| crystal | system | functional | remark | result |
|---|---|---|---|---|
| Si0.5Ge0.5(100)-(2×1) slab with one Cl adsorbed on each atom of the surface dimers | reaction SiH3Me → SiH2Me* + H* (SiH3Me = methylsilane), supercell area of 1.22 nm² | r2SCAN+rVV10 | not checked against measurements; one random arrangement of the alloy | ΔE, separated reactants → adsorbed products 0.36 eV |
| CCN* ⟶ CN* + C* dissociation on the Si-terminated (111) facet of TiSi2 (C54 phase) | - | r2SCAN+rVV10//rev-vdW-DF2 | not checked against measurements; the surface itself rearranges | reaction energy at infinite separation of the adsorbed species 0.58 eV |
| step in which adsorbed CH3C(O)O and adsorbed O react to give adsorbed CH2C(O)O and adsorbed OH on Ru(0001) | - | RPBE//rev-vdW-DF2 | not checked against measurements | reaction energy at infinite separation of the adsorbed species 1.13 eV |
| CH2NH* dissociation into CH2* and NH* on Co(0001) | - | r2SCAN+rVV10//rev-vdW-DF2 | not checked against measurements | reaction energy at infinite separation of the adsorbed species -0.11 eV |
| otherwise H-covered Si (001)-2×1 surface with −3.0% in-plane lattice strain | reaction Cl* + H* → HCl(g) (recombinative desorption) with one atom from each of two neighbouring top atoms that aren't dimerised (SiH-Cl and SiH-H), surface supercell of 2.22 nm² | r2SCAN+rVV10 | not checked against measurements | overall reaction energy, products separated 0.85 eV; ΔE(ads. products), pre-desorption reaction energy 0.72 eV; product desorption energy 0.13 eV |
| decomposition of surface-bound CH3N(CH2)NH2 to surface-bound CH3N(CH)NH2 and hydrogen adatom on Ni(111) | - | optB88-vdW//rev-vdW-DF2 | not checked against measurements | reaction energy at infinite separation of the adsorbed species -0.06 eV |
| bare Mo(110) | reaction MoCl5 → MoCl4* + Cl* at a full inhibitor layer of diethyl sulfide (bound by Et2S → C2H5S* + C2H5*; 2.6 per nm²), less one molecule per cell,, 1.54 nm² cell | r2SCAN+rVV10 | not checked against measurements; the inhibitors move aside, over an unknown barrier; the reference layer relaxed to a lower form | ΔE, separated reactants → adsorbed products -6.64 eV |
| the reaction NH2* → NH* + H* on Rh(111) | - | RPBE//rev-vdW-DF2 | not checked against measurements | reaction energy at infinite separation of the adsorbed species -0.19 eV |
| breakdown of adsorbed Al(N(CH3)2)2Cl into surface-bound Al(N(CH3)2)Cl and N(CH3)2 fragments on the aluminum-terminated (110) face of Al3Ta | - | rev-vdW-DF2 | this method puts whole depositions too far uphill | reaction energy at infinite separation of the adsorbed species 0.39 eV |
| H-passivated AlN(0001) | reaction GaCH3(g) + H* → GaH(CH3)* (insertion in a surface bond) at a surface Al atom, H coverage of 3/4 monolayer, surface supercell of 1.00 nm² | ωB97M-V//r2SCAN+rVV10 | not checked against measurements; other bonds change too | reaction energy relative to the separated reactants -2.60 eV |
| reaction SiCl2F(a) → SiCl2(a) + F(a) on δ-Ni2Si(100), Ni termination, b < a < c axis convention | - | optB88-vdW//rev-vdW-DF2 | not checked against measurements | reaction energy at infinite separation of the adsorbed species 0.69 eV |
| H/O/TiN(111) with a full O layer on the next-layer N sites and an H:O ratio of 1:3, H sitting on O | reaction O-H* + CoCp2 → O-Co(C5H5)* + CpH (CoCp2 = bis(cyclopentadienyl)cobalt), supercell area of 0.93 nm² | optB88-vdW//r2SCAN+rVV10 | not checked against measurements | energy of the separated products relative to the separated reactants 0.03 eV; overall reaction energy, separated reactants to separated products (annealed surface) 0.31 eV |
| Ir(111) at a terrace loading of 3.9 Br/nm² | etch step *IrBr + *Br → IrBr2(g) (the Ir is an adatom, and takes Br from the terrace), cell area 1.02 nm² | r2SCAN+rVV10 | not checked against measurements | reaction energy with the adsorbed products as the final state -0.10 eV |
| the reaction Al(C2H5)3I* → Al(C2H5)3* + I* on Al-terminated γ-TiAl(110) | - | rev-vdW-DF2 | this method puts whole depositions too far uphill | reaction energy at infinite separation of the adsorbed species -0.20 eV |
| surface decomposition of SiHI3* to SiI3* + H* on the Si termination of NiSi2(111) | - | r2SCAN+rVV10//rev-vdW-DF2 | not checked against measurements | reaction energy at infinite separation of the adsorbed species -1.13 eV |
| OH-terminated amorphous SiO2 (4.1 OH nm⁻²) | reaction O-H* + Ru(EtCp)2 → O-Ru(EtCp)* + EtCpH (Ru(EtCp)2 = bis(ethylcyclopentadienyl)ruthenium) at a full inhibitor layer of butyltrihydroxysilane (bound by Si(nBu)(OH)3 + H* → SiC4H11O2* + H2O; 2.8 per nm²), less one molecule per cell,, supercell area of 1.45 nm² | HSE06-D3(BJ)//r2SCAN+rVV10 | not checked against measurements; one patch of a glass that a learned potential made; the slab has a lower form | ΔE, separated reactants → adsorbed products 0.52 eV |
| CHCHCHCHC* → CHCHCHC* + CH* step on ruthenium/silicon-terminated CsCl-type RuSi(110) | - | r2SCAN+rVV10//rev-vdW-DF2 | not checked against measurements; the surface itself rearranges | reaction energy at infinite separation of the adsorbed species 0.69 eV |
| Re(0001) with 3.8 Br per nm² on its terrace | etch step *ReBr + *Br → ReBr2(g) (the Re is an adatom, and takes Br from the terrace), 1.05 nm² cell | r2SCAN+rVV10 | not checked against measurements | reaction energy with the adsorbed products as the final state 0.42 eV; ΔE_reaction (product adsorbed, most stable form found) -0.08 eV |
| surface decomposition of SiH2Cl* to SiHCl* + H* on the Si termination of NbSi2(10-12) | - | RPBE//rev-vdW-DF2 | not checked against measurements | reaction energy at infinite separation of the adsorbed species -0.46 eV |
| amorphous Si3N4 with 4.3 NH2 and 4.3 NH per nm² | reaction Ru(tmm)(CO)3 → RuC7H6O3(NH2)* (in which the surface's Si-N bond parts, with what it took from the surface in brackets; Ru(tmm)(CO)3 = tricarbonyl(trimethylenemethane)ruthenium), 1.16 nm² cell | rev-vdW-DF2//r2SCAN+rVV10 | not checked against measurements; its edge-sharing tetrahedra may be unusually reactive; one patch of a glass that a learned potential made; the slab has a lower form | ΔE, separated reactants → adsorbed products -0.43 eV |
| amorphous HfO2 with 6.7 OH per nm², carrying the product of O-H* + RuO4 → O-RuO3(OH)* | reaction RuO3(OH)* + H2 → RuHO2(OH)2*, supercell area of 1.19 nm² | optB88-vdW//r2SCAN+rVV10 | not checked against measurements; one patch of a glass that a learned potential made; other bonds change too | ΔE, separated reactants → adsorbed products -0.16 eV |
| the reaction Al(CH3CH(CH2)CH3)* + H* → Al* + CH3CH(CH3)CH3* on Al/Sc-terminated Al3Sc(111) | - | r2SCAN+rVV10//rev-vdW-DF2 | this method puts whole depositions too far uphill | reaction energy at infinite separation of the adsorbed species 0.21 eV |
| bare (110) face of tungsten | reaction Hf(NEtMe)4 → C12H31HfN4* + H* (by C-H scission; Hf(NEtMe)4 = tetrakis(ethylmethylamido)hafnium) at a full inhibitor layer of ethanol (bound by EtOH → C2H5O* + ½ H2; 6.7 per nm²), supercell area of 1.48 nm² | r2SCAN+rVV10 | not checked against measurements; the inhibitors move aside, over an unknown barrier | ΔE, separated reactants → adsorbed products 0.63 eV |
| a-Si2N2O | reaction Si-N + HBr → Si-Br + H-N of one molecule with one Si-N bond, mean of representative bonds, n = 3 | r2SCAN+rVV10 | this method missed its lab check on reaction energies; a learned potential made the glass; many such bonds gave no path; at some sites the attacked bond doesn't fully break | E(product) − E(empty glass) − E(free molecule) 1.88 eV |